Calculated properties

According to HSE06, Cs2RbCrO4 (C2) has a calculated bandgap of 2.39 eV.
According to r²SCAN, Mg6In12Sn (R-3m) has a ratio of absorption cross-section to particle volume for a small sphere suspended in water at wavelengths of 400 to 700 nm of 5.8 μm²/μm³ and a ratio of absorption cross-section to particle volume for a small sphere suspended in water at wavelengths of 700 to 1350 nm of 1.6 μm²/μm³.